We ran HSE06 on r²SCAN geometries on an O atom (bonded to 2 In, 1 Ga and 1 Zn at 1.93 to 2.27 Å) (the higher in coupling of 2 such) in amorphous InGaZnO4 (defect-free, quenched sample 6) (remark: such values missed their lab check; a learned potential made the glass) and found that its ¹⁷O quadrupole coupling constant (C_Q) is 1.90 MHz.